Calculated properties

trigonal Hf3 S1 Se4 Te1 [P3m1] was studied in r2SCAN meta-GGA, where its DOS near E_F (about ±0.4 eV) equals 0.114 states/eV per atom. V(N) (q = 0) (next to 6 W) in monoclinic Mo1 N4 W3 [Cm] (24-atom cell) was studied in DFT (PBE), where its DOS near E_F (about ±0.4 eV) equals 0.448 states/eV per atom. Within rSCAN, V(Hf) (q = 0) in trigonal Hf1 Re1 Si1 [P31m] (27-atom cell) is found to have a DOS near E_F (about ±0.4 eV) of 0.474 states/eV per atom. Within DFT (PBEsol), Ge(Al) (4-fold site) in trigonal Al1 As1 Ga1 N1 [P3m1] (25% Ge) is found to have a DOS near E_F (about ±0.4 eV) of 0.217 states/eV per atom. C(i) (q = 0) in monoclinic C1 Ge8 Sn3 [Pm] (24-atom cell) was studied in DFT-LDA, where its DOS near E_F (about ±0.4 eV) equals 0.197 states/eV per atom. hexagonal S1 Se1 Sn1 [P-6m2] was studied in DFT-LDA (remark: doubtful), where its DOS near E_F (about ±0.4 eV) equals 0.384 states/eV per atom. Ir3Al [Pm-3m] was studied in r2SCAN meta-GGA, where its DOS near E_F (about ±0.4 eV) equals 0.876 states/eV per atom. trigonal Si2 Sn1 [P3m1] was studied in DFT (PBEsol), where its DOS near E_F (about ±0.4 eV) equals 0.102 states/eV per atom. Within DFT (PBE), Hf substituting for V in TaV2 [I41/amd] (under -1.5% of biaxial strain in the (001) plane, 25% Hf) (remark: doubtful: the average over energy may be far from the value at the Fermi level itself, and can even change the other way) is found to have a DOS near E_F (about ±0.4 eV) of 1.132 states/eV per atom. tetragonal Pt2 Si2 Th1 [P4/nmm] was studied in r2SCAN meta-GGA, where its DOS near E_F (about ±0.4 eV) equals 0.349 states/eV per atom. NbW2MoSe8 [P3m1] was studied in r2SCAN meta-GGA, where its DOS near E_F (about ±0.4 eV) equals 0.207 states/eV per atom. NbMoN2 [Pmm2] was studied in DFT (PBEsol), where its DOS near E_F (about ±0.4 eV) equals 0.388 states/eV per atom.